Crystal & Space group & Method & Result \\
\hline
Sc$_3$MgAg$_4$ & #123 & DFT (r2SCAN) & bare conduction-electron plasma energy E$_p$ 4.85 eV; minimum unscreened plasma energy over polarizations 4.76 eV; lowest plasmon energy ħω_pl 11.01 eV; localised surface plasmon Q factor (−ε$_1$/ε$_2$) for 633 nm light 0.35; fraction of incident sunlight absorbed by an opaque specimen 39 %; luminous transmittance of a 10 nm thick film 40 % \\
Y4C2Se & R-3m & r2SCAN+rVV10 & bare conduction-electron plasma energy E$_p$ 2.37 eV; minimum unscreened plasma energy over polarizations 0.82 eV; lowest plasmon energy ħω_pl 12.94 eV; fraction of incident sunlight absorbed by an opaque specimen 66 %; luminous transmittance of a 10 nm thick film 47 %; width of the photon-energy range with hyperbolic dispersion 0.11 eV \\